* BaNiIn (P21/m, monoclinic): r2SCAN+rVV10 unscreened Drude plasma energy 2.91 eV, minimum unscreened ħω_p over polarizations 1.93 eV, lowest-energy plasmon 9.74 eV, plasmonic figure of merit −ε′/ε″ at 633 nm 0.00, solar absorptivity of the opaque material 46 %, T_vis of a 10 nm film 33 %
* FeNi6Rh (P-6m2): r²SCAN shear modulus G 84.2 GPa, Young's modulus E 224 GPa, Poisson's ratio (μ) 0.33, density 9.46 g/cm³, K 216 GPa, universal elastic anisotropy (A_U) 0.40
* Ti6O7 (P-1): r2SCAN+U electronic density of states at the Fermi level N(E_F) 0.21 per eV per atom
* Ti3Au2 (I4/mmm): r²SCAN elastic tensor component C11 178 GPa, elastic tensor component C12 133 GPa, elastic tensor component C13 105 GPa, elastic tensor component C33 220 GPa, elastic tensor component C44 65.1 GPa, elastic tensor component C66 96.4 GPa
* Li4BeH6 (Cc): r²SCAN number of electrons in occupied 1s states per H atom 1.3, DOS-weighted average of E − E_VBM over occupied H 1s states -1.46 eV
* RuZn5 (Immm, orthorhombic): r²SCAN Ru-4d N(E_F) per eV per Ru atom 0.86, Zn-3d N(E_F) per eV per Zn atom 0.008
* Cs4Tc6S13 (C2/c): r2SCAN+rVV10 m_h at 4° to [001] 1.3 m_e, m* of holes at 4° from the normal to (100) 2.4 m_e, effective mass of holes in the b direction 16 m_e
* Sc3CoPt2 (Cmmm, orthorhombic): r²SCAN worst-axis ρ_0λ 13.4 ×10⁻¹⁶ Ω m², spin polarization P of the electric current 26 %